Computed values

The point defect As_O in rhombohedral BTO (R3m, No. 160) was studied in HSE06, where its closest arsenic–titanium distance, charge state 0 equals 2.35 Å, its off-center displacement of As (charge state 0) equals 0.10 Å, its closest arsenic–titanium distance, charge state -1 equals 2.29 Å and its off-center displacement of As (charge state -1) equals 0.08 Å.